First-principles data

- cubic yttrium sesquioxide, H–H defect pair (H_i–H_i), charge -1, spin 1/2, about C3 symmetry: PBEsol on HSE06 geometries (remark: this charge is never the stable one) total hydrogen spin population 0.53 electrons, total oxygen spin population 0.45 electrons, total yttrium spin population 0.02 electrons
- zircon (ZrSiO4), vacancy–H defect pair (V_O–H_i), charge -2, spin 1/2, about C1 symmetry: r²SCAN on HSE06 geometries total hydrogen spin population 0.11 electrons, total oxygen spin population 0.21 electrons, total silicon spin population 0.07 electrons, total zirconium spin population 0.62 electrons
- baddeleyite-type hafnium(IV) oxide, Sr–H defect pair (Sr_Hf–H_i), charge 0, spin 1/2, about C1 symmetry: r²SCAN on HSE06 geometries (remark: this charge is never the stable one) total hydrogen spin population 0.00 electrons, total hafnium spin population -0.02 electrons, total oxygen spin population 1.01 electrons, total strontium spin population 0.02 electrons
- HfZrO4 in Pc, Ti on Hf's site next to interstitial H, polar orthorhombic phase, Hf and Zr in alternate (001) planes, charge 0, spin 1/2, about C1 symmetry: PBEsol on HSE06 geometries total hydrogen spin population 0.01 electrons, total hafnium spin population 0.01 electrons, total oxygen spin population 0.10 electrons, total titanium spin population 0.83 electrons, total zirconium spin population 0.05 electrons